[DFT-r2SCAN] Co-Ag-Zn compound CoAg₃Zn₄ [P4/mmm]: d ln μ/d ln V of the magnetic moment μ = 0.98, bulk modulus under hydrostatic loading = 110 GPa
[DFT-r2SCAN] calcium rhenium oxide (Ca₁₁Re₄O₂₄) [I4₁]: d ln μ/d ln V of the magnetic moment μ = 0.12, bulk modulus under hydrostatic loading = 92.0 GPa
[r²SCAN+rVV10] La3AlO [Cmcm]: d ln μ/d ln V of the magnetic moment μ = 11.4, bulk modulus under hydrostatic loading = 56.4 GPa
[DFT-r2SCAN] iron nickel platinum nitride (Fe₂NiPtN) [P4/mmm]: d ln μ/d ln V of the magnetic moment μ = 0.29, bulk modulus under hydrostatic loading = 221 GPa
[DFT-r2SCAN] Mn-Cu compound MnCu₈ [I4/mmm]: d ln μ/d ln V of the magnetic moment μ = 0.30, bulk modulus under hydrostatic loading = 150 GPa
[DFT-r2SCAN] yttrium cobalt telluride (Y₂Co₂Te) [P6₃/mmc]: d ln μ/d ln V of the magnetic moment μ = 0.82, bulk modulus under hydrostatic loading = 81.8 GPa
[DFT-r2SCAN] Ti-V-Mo compound Ti₄V₃Mo₄ [C2/m]: d ln μ/d ln V of the magnetic moment μ = 7.79, bulk modulus under hydrostatic loading = 158 GPa
[DFT-r2SCAN] Ce-Ag-Sn compound CeAgSn [P6₃mc]: d ln μ/d ln V of the magnetic moment μ = -0.06, bulk modulus under hydrostatic loading = 64.3 GPa
[DFT-r2SCAN] Mn-Fe compound MnFe₂ [I4/mmm]: d ln μ/d ln V of the magnetic moment μ = 0.91, bulk modulus under hydrostatic loading = 113 GPa
[DFT-r2SCAN] W4Cr9 [R-3m]: d ln μ/d ln V of the magnetic moment μ = 2.24, bulk modulus under hydrostatic loading = 264 GPa
[r²SCAN+U] strontium chromium niobium oxide (Sr₄CrNb₃O₁₂) [Im3̄m]: d ln μ/d ln V of the magnetic moment μ = 0.49, bulk modulus under hydrostatic loading = 182 GPa
[DFT-r2SCAN] lanthanum germanide (La₅Ge₃) [P6₃/mcm]: d ln μ/d ln V of the magnetic moment μ = -1.38, bulk modulus under hydrostatic loading = 52.4 GPa
[DFT-r2SCAN] Cr2FeAl [Immm]: d ln μ/d ln V of the magnetic moment μ = 1.99, bulk modulus under hydrostatic loading = 122 GPa
[DFT-r2SCAN] CoPt2 [P-3m1]: d ln μ/d ln V of the magnetic moment μ = 0.40, bulk modulus under hydrostatic loading = 230 GPa
[DFT-r2SCAN] Mn-Pt compound MnPt₅ [P4/mmm]: d ln μ/d ln V of the magnetic moment μ = 0.64, bulk modulus under hydrostatic loading = 235 GPa
[DFT-r2SCAN] barium indium arsenide (Ba₅In₂As) [I4/mcm]: d ln μ/d ln V of the magnetic moment μ = 1.35, bulk modulus under hydrostatic loading = 21.4 GPa